Si: the Si(001) surface with 1 B and 2 Si added, structure e9df77
functional: PBEsol
energy difference ΔE with respect to the starting configuration: -2.79 eV

HfO2: monoclinic HfO2 with 1 O and 2 Ta added, and 2 Hf removed, in charge state +1, structure 596c63
functional: r2SCAN meta-GGA
energy difference ΔE with respect to the starting configuration: -2.47 eV